Computed values

bare InAs film surface, (110) orientation, reaction MoO2Cl2 → MoO2Cl* + Cl* (dissociative adsorption), surface supercell of 1.57 nm²
functional: r2SCAN+rVV10
transition-state interatomic distance of the Mo–As bond made in the reaction: 2.51 angstrom
transition-state interatomic distance of the Cl–In bond made in the reaction: 2.52 angstrom
d(Mo–Cl) at the TS (bond cleaved): 3.09 angstrom
minimum possible magnitude of the imaginary frequency at the saddle point: 69 cm^-1

bare GaAs film surface, (110) orientation, reaction MoO2Cl2 → MoO2Cl* + Cl* (dissociative adsorption), surface supercell of 1.35 nm²
functional: r2SCAN+rVV10
transition-state interatomic distance of the Mo–As bond made in the reaction: 2.53 angstrom
transition-state interatomic distance of the Cl–Ga bond made in the reaction: 2.38 angstrom
d(Mo–Cl) at the TS (bond cleaved): 2.98 angstrom
minimum possible magnitude of the imaginary frequency at the saddle point: 68 cm^-1